DFT results

Q: What does DFT (r2SCAN) give for an O atom (bonded to 2 In and 1 Ga; to 2 In, 1 Ga and 1 Zn without the defect; 2.88 Å from the defect) at an O vacancy holding two H (charge +2; as one H on metal and a hydroxyl; the missing O was bonded to 2 In and 1 Ga; nearest metals Ga at 1.9 Å, In at 2.0 Å, In at 2.3 Å, Ga at 3.3 Å and Zn at 3.6 Å) in amorphous InGaZnO<sub>4</sub> quenched at 3 K/ps (remark: such values missed their lab check; a learned potential made the glass)?
A: The quadrupole coupling C_Q of ¹⁷O is 3.60 MHz and the field-gradient asymmetry η is 0.87.